Simulation summary

## SrScSn(100) slab in P4/nmm, t$_{film}$ = 11.9 Å
PBEsol results
specific surface energy: 0.9 J m⁻²